- CoFeTiSi (F-43m): DFT-r2SCAN shear modulus 128 GPa, Young's modulus 318 GPa
- LaSbTe3 (Pm): r2SCAN+rVV10 volume 32.3 Å³ per atom
- NbMn3Ir5 (R3), double counting: fixed, kelvin: 600: r2SCAN+DMFT at 600 K with a fixed double counting magnetic ions' share of the states at the poorer edge of the gap by DMFT, taken as 0 if there is no gap or a wide band sets it 0.00 %
- FePdSnGeS4 (P21/c): r2SCAN+rVV10 energy of formation -0.47 eV per atom
- Ir2CuO5 (P63/mmc): DFT-r2SCAN (remark: the magnetic order is undecided) net moment 0.29 μB per atom
- β-diniobium nitride: DFT-r2SCAN density 8.21 g/cm³, energy above competing phases -149 meV/atom, cohesive energy 6.94 eV/atom, states at Fermi level 0.37 per eV per atom [measured: Nb2N (phase not stated): density = 8.08 g/cm³]
- TiLi3KS4 (P-43m): HSEsol calculated band gap 3.88 eV
- HfAlNaSe4 (C2/m): DFT-r2SCAN volume 26.0 Å³ per atom